Computed values

[HISS] cubic BAs in F-43m, Ni on B's site, net spin 2 μB at charge -1 and 1 μB at charge -2 (remark: such barriers missed their lab check, and real ones can be far lower): Marcus capture barrier (electron capture at charge -1) = 0.09 eV
[r²SCAN+rVV10] OH-terminated α-cristobalite SiO2(101) with 4.9 OH nm⁻² as single silanols, reaction O-GaMe2* + Me2NNH2 → O-GaMe(NHNMe2)* + CH4 (co-reactant's ligand exchange; following O-H* + GaMe3 → O-GaMe2* + CH4; the grafted Ga is bonded to one O and one OH of the surface), calculated in a cell of 1.63 square nanometers (remark: includes a rearrangement of the surface): zero-point correction to the adsorption energy before reaction = 0.04 eV